Simulation summary

monoclinic SrBiO3 (space group P2_1/c), hole carriers by HSE06 with spin–orbit coupling -> 600 K Seebeck coefficient when doped to 1e+18 carriers per cubic centimeter 704 μV/K, 600 K Seebeck coefficient when doped to 1e+19 carriers per cubic centimeter 506 μV/K, 600 K Seebeck coefficient when doped to 1e+20 carriers per cubic centimeter 308 μV/K, 600 K Seebeck coefficient when doped to 1e+21 carriers per cubic centimeter 120 μV/K
hexagonal BaSnSeS (space group P6_3mc) by r2SCAN and r2SCAN+rVV10 -> ion-clamped dielectric constant 8.41, ε_ion 12.0, optical index n 2.90, birefringence δ 0.373, optical reflectivity at photon energies below E_g 0.237, electronic polarizability volume 22.5 Å³ per formula unit
tetragonal LuOI (space group P4/nmm), hole carriers by HSE06 with spin–orbit coupling -> 600 K Seebeck coefficient when doped to 1e+18 carriers per cubic centimeter 740 μV/K, 600 K Seebeck coefficient when doped to 1e+19 carriers per cubic centimeter 542 μV/K, 600 K Seebeck coefficient when doped to 1e+20 carriers per cubic centimeter 348 μV/K, 600 K Seebeck coefficient when doped to 1e+21 carriers per cubic centimeter 164 μV/K
rhombohedral EuOF (space group R-3m) by r²SCAN -> mean on-site interatomic force constant (IFC) for Eu 217 N/m, mean on-site interatomic force constant (IFC) for O 149 N/m, mean on-site interatomic force constant (IFC) for F 88 N/m
YAgF4 (space group P4/mmm), electrons by HSE06 with spin–orbit coupling -> 900 K Seebeck coefficient when doped to 1e+18 carriers per cubic centimeter -566 μV/K, 900 K Seebeck coefficient when doped to 1e+19 carriers per cubic centimeter -368 μV/K, 900 K Seebeck coefficient when doped to 1e+20 carriers per cubic centimeter -182 μV/K
orthorhombic SrZrSe3 (space group Pnma), electrons as charge carriers by r2SCAN with spin–orbit coupling (remark: The undoped crystal's own electrons and holes change the coefficient by 10 μV/K or more up to 10¹⁹ per cm³ at 600 K and up to 10¹⁹ at 900 K, and the second set's often at heavier doping and lower temperature too. Those values hang on the gap, and on giving electrons and holes the same relaxation time. r2SCAN usually makes a gap too narrow. HSE06 gives these bands a gap of 0.69 eV) -> 300 K Seebeck coefficient when doped to 1e+18 carriers per cubic centimeter -449 μV/K, 300 K Seebeck coefficient when doped to 1e+19 carriers per cubic centimeter -255 μV/K, 300 K Seebeck coefficient when doped to 1e+20 carriers per cubic centimeter -94 μV/K, 300 K Seebeck coefficient when doped to 1e+21 carriers per cubic centimeter -19 μV/K
monoclinic Sr2PdHfO6 (space group P2_1/c) by r²SCAN -> F_vib(50 K) 59 meV per atom, F_vib(100 K) 57 meV per atom, F_vib(200 K) 46 meV per atom, F_vib(298 K) 26 meV per atom, F_vib(600 K) -70 meV per atom, F_vib(1000 K) -255 meV per atom
monoclinic KYP4O12 (space group P2_1) by r²SCAN -> NLO coefficient d_powder 0.20 pm/V, largest nonlinear optical coefficient d with fundamental and second harmonic polarised in the same direction 0.30 pm/V, Miller coefficient 0.051 pm/V
Zn3GaB6PO12 (space group R3m) by r²SCAN -> formation energy -2.22 eV/atom
orthorhombic CuZnRhO4 (space group Imma), for T = 300 K by r²SCAN -> intragranular κ_lat along the a axis (grain size 100 nm) 8.5 W/(m·K), phonon thermal conductivity in the b direction inside one 100 nm grain 12 W/(m·K), lattice thermal conductivity along the c axis within a single 100 nm grain 8.8 W/(m·K)
tetragonal CuIn2PSe2 (space group I-4m2), for T = 600 K by r2SCAN+rVV10 -> median free path ℓ of the phonons that carry heat 110 nm, median speed of heat-carrying phonons 2.2 km s⁻¹, median lifetime of heat-carrying phonons 57 ps
cubic CsCdBr3 by r2SCAN and r2SCAN+rVV10 -> ion-clamped dielectric constant 3.75, ε_ion 7.98, optical index n 1.94, birefringence δ 0.000, optical reflectivity at photon energies below E_g 0.102, electronic polarizability volume 18.9 Å³ per formula unit; vs experimental value: CsCdBr3 (hexagonal, P63/mmc): refractive index 1.76 (at 1000 nm)
trirutile Cr2TeO6 by r2SCAN+U -> maximum phonon frequency 794 cm-1, phonon band centre 433 cm-1, first-moment Debye temperature 830 K, maximum phonon gap 79 cm-1, ZPE 80.5 meV per atom, gravimetric heat capacity at constant volume (298 K) 0.476 J/(g K)
FeIr3 (space group Pm-3m), at 600 K by r²SCAN -> median free path ℓ of the phonons that carry heat 7.8 nm, median speed of heat-carrying phonons 2.3 km s⁻¹, median lifetime of heat-carrying phonons 3.6 ps
vacancy-ordered double perovskite Rb2ZrCl6 (space group Fm-3m) by r2SCAN+rVV10 -> maximum phonon frequency 359 cm-1, frequency of the highest longitudinal optical (LO) mode at the Γ point 355 cm-1, phonon band centre 139 cm-1, first-moment Debye temperature 268 K, maximum phonon gap 96 cm-1, ZPE 25.9 meV per atom
triclinic Sr3Al3N5 (space group P-1) by r²SCAN -> rms vibrational amplitude of N in the a direction at 298 K 0.079 Å, rms displacement of N along the b axis at 298 K 0.080 Å, N c-axis RMS displacement at 298 K 0.077 Å
hexagonal Sr6GaN5 (space group P6_3/mcm) by r2SCAN with spin–orbit coupling (remark: The undoped crystal's own electrons and holes change the coefficient by 10 μV/K or more up to 10¹⁹ per cm³ at 600 K and up to 10²⁰ at 900 K, and the second set's often at heavier doping and lower temperature too. Those values, of which some even have their sign reversed, hang on the gap, and on giving electrons and holes the same relaxation time. r2SCAN usually makes a gap too narrow. HSE06 gives these bands a gap of 1.17 eV) -> S_a (undoped, 300 K) -689 μV/K, S_a (undoped, 600 K) -395 μV/K, S_a (undoped, 900 K) -294 μV/K, intrinsic c-axis thermopower at 300 K -770 μV/K, intrinsic c-axis thermopower at 600 K -449 μV/K, intrinsic c-axis thermopower at 900 K -331 μV/K
tetragonal AgHg2InS4 (space group I-42m), hole carriers by r2SCAN with spin–orbit coupling (remark: The undoped crystal's own electrons and holes change the coefficient by 10 μV/K or more up to 10¹⁹ per cm³ at 600 K and up to 10²⁰ at 900 K, and the second set's often at heavier doping and lower temperature too. Those values, of which some even have their sign reversed, hang on the gap, and on giving electrons and holes the same relaxation time. r2SCAN usually makes a gap too narrow. HSE06 gives these bands a gap of 0.90 eV) -> 300 K Seebeck coefficient when doped to 1e+18 carriers per cubic centimeter 486 μV/K, 300 K Seebeck coefficient when doped to 1e+19 carriers per cubic centimeter 307 μV/K, 300 K Seebeck coefficient when doped to 1e+20 carriers per cubic centimeter 161 μV/K, 300 K Seebeck coefficient when doped to 1e+21 carriers per cubic centimeter 66 μV/K
tetragonal MgCdZn2Te4 (space group I-42m) by r²SCAN -> hole Fröhlich mass 0.55 m_0, electron Fröhlich mass 0.14 m_0
tetragonal CaZnNiF6 (space group P4_2nm) by r2SCAN+U -> rms atomic displacement of calcium per Cartesian direction at 298 K 0.097 Å, rms atomic displacement of zinc per Cartesian direction at 298 K 0.088 Å, rms atomic displacement of nickel per Cartesian direction at 298 K 0.081 Å, rms atomic displacement of fluorine per Cartesian direction at 298 K 0.117 Å
monoclinic InNbO4 (space group C2/m), for T = 300 K by r²SCAN -> intragranular κ_lat along the a axis (grain size 100 nm) 3.2 W/(m·K), phonon thermal conductivity in the b direction inside one 100 nm grain 6.8 W/(m·K), lattice thermal conductivity along the c axis within a single 100 nm grain 3.1 W/(m·K)
rhombohedral Cu3TaTeSe3 (space group R3m), for T = 300 K by r²SCAN -> phonon frequency below which 50% of the heat is carried for a grain size of 100 nm 39 cm-1, phonon frequency below which 90% of the heat is carried for a grain size of 100 nm 67 cm-1
usovite-type Ba2CaCuCr2F14 by r2SCAN+U -> energy above the convex hull 0.0 meV per atom, crystal density 4.60 g cm⁻³
chalcopyrite CuGaSe2 by r2SCAN with spin–orbit coupling (remark: The undoped crystal's own electrons and holes change the coefficient by 10 μV/K or more up to 10¹⁸ per cm³ at 600 K and up to 10¹⁹ at 900 K, and the second set's often at heavier doping and lower temperature too. Those values, of which some even have their sign reversed, hang on the gap, and on giving electrons and holes the same relaxation time. r2SCAN usually makes a gap too narrow. HSE06 gives these bands a gap of 1.30 eV) -> S (undoped, 300 K) -693 μV/K, S (undoped, 600 K) -350 μV/K, S (undoped, 900 K) -226 μV/K